## TiAu3 (space group Pm-3m)
PBEsol+DMFT results
calculated band gap: 0.00 eV

## Mg3Be3Se4Te2 (space group P3m1)
r²SCANh results
calculated band gap: 2.37 eV

## Ba2SrO3 (space group Cmcm), at 3 GPa
DD-RSH-CAM results
calculated band gap: 5.26 eV

## Cs2Te5 (space group C2/m), on the lattice of Rb2Te5
PBEsol results
remark: doubtful: the gap is so narrow that the bands may be crossed or inverted
calculated band gap: 0.04 eV